Calculated properties

ZnSe, bromine diffusing interstitially, zinc-blende, q = -1
functional: RPA+ on r2SCAN's orbitals
remark: this method missed its lab check
three-dimensional diffusion barrier: 0.25 eV

Al2O3, nickel diffusing interstitially, corundum, q = +2, unpaired electrons: 2
functional: RPA+ on r2SCAN's orbitals
remark: By the program's test, r2SCAN's top is a crossing of two electronic states, and not a smooth saddle; this method missed its lab check
three-dimensional diffusion barrier: 3.47 eV

AlAs, indium diffusing interstitially, zinc-blende, q = +1
functional: DFT (r2SCAN)
three-dimensional diffusion barrier: 0.69 eV

half-Heusler ScPdSb, scandium diffusing interstitially, path: the easiest
functional: HSE06 on a learned potential's paths
migration energy ΔEm: 1.75 eV

ZnO, iron diffusing interstitially, wurtzite, q = +2, unpaired electrons: 4
functional: RPA+ on HSE06's orbitals
remark: this method missed its lab check
hopping barrier within the (0 0 1) plane: 0.56 eV

ZrSiO4 [I4_1/amd, No. 141], nitrogen diffusing interstitially, zircon-type, q = -3
functional: hybrid DFT (HSE06)
three-dimensional migration energy: 1.68 eV

SnO [P4/nmm, No. 129], fluorine diffusing interstitially, tetragonal, q = -1
functional: hybrid DFT (HSE06)
barrier to migration along the (0 0 1) plane: 0.12 eV

InGaAs2, helium diffusing interstitially, ordered zinc-blende, q = 0
functional: hybrid DFT (HSE06)
hopping barrier within the (0 0 1) plane: 0.47 eV

ZnTe, hydrogen diffusing interstitially, zinc-blende, q = +1
functional: CCSD(T) embedded in RPA+
remark: this method missed its lab check
three-dimensional diffusion barrier: 0.55 eV

Si3N4 [P6_3/m, No. 176], germanium diffusing interstitially, β-phase, q = +2
functional: DFT (r2SCAN)
[0 0 1] migration barrier: 0.01 eV

BN, sulfur diffusing interstitially, hexagonal, q = 0
functional: CCSD(T) embedded in RPA+
remark: this method missed its lab check
hopping barrier within the (0 0 1) plane: 0.14 eV

C, hydrogen diffusing interstitially, diamond-cubic, q = -1
functional: DFT (r2SCAN)
three-dimensional diffusion barrier: 2.48 eV